hydroxylated h-La$_2$O$_3$(0001) with 10.0 OH/nm², reaction O-H* + TiCl4 → O-TiCl3* + HCl (first ligand exchange), surface cell area 1.20 nm² by HSE06-D3(BJ)//r2SCAN+rVV10 (remark: r2SCAN+rVV10 missed its lab check on barriers; other bonds change too; the path ends above the lowest product, and the step's own rise may be far lower; the products lie above the transition state; the saddle covers only part of the step) => E$_a$,overall incl. desorption (largest energy increase from any state to a later one) 2.11 eV
inward diffusion of F at the Mo(100) surface, the most weakly bound atom of an adsorbed layer of 10.1 F atoms/nm² (8 per cell), with the others left on the surface, from its most stable site on the surface to that up to 2.15 Å deep by r2SCAN+rVV10 on rescaled rev-vdW-DF2 geometries (remark: not checked against measurements; a lower route may have been missed; the saddle leads to a state with another adatom moved) => ZPE-uncorrected overall barrier 4.42 eV
β-ZrF$_4$(100) + 1 ZrF$_4$ unit, ligand transfer F* + AlCl(CH3)2 → CH3* + AlFCl(CH3), which hands CH3 to the added Zr atom (originally bonded to 6 F), surface unit cell of 1.54 nm² by r2SCAN+rVV10 (remark: this method missed its lab check on barriers; a higher saddle may lie on the way; a lower path may exist; a surface atom is also pulled from its site; the product has a lower form) => E$_a$,overall (largest rise from any state to a later one, incl. desorption) 3.04 eV
out-diffusion of sulfur at the (110) face of tantalum, 1.6 S/nm², most stable site at 2.15–4.3 Å depth → most stable site at depth ≤ 2.15 Å by r2SCAN+rVV10 on rescaled rev-vdW-DF2 geometries (remark: not checked against measurements; the saddle leads to a state with a displaced host atom) => ZPE-uncorrected overall barrier 1.69 eV